DFT results

With HSE, we obtain for ordered Ga0.6Al0.4P0.4Sb0.6 [R3m] (with the lattice vectors of Ga3Al2As2Sb3) a minimum optical phonon frequency ω_min at the Γ point (imaginary modes negative) of 39.62 1/cm.
With r²SCAN, we obtain for GaAl3BAs5 [R3m] (-1.5% equibiaxial strain in (0001)) a minimum optical phonon frequency ω_min at the Γ point (imaginary modes negative) of 51.51 1/cm.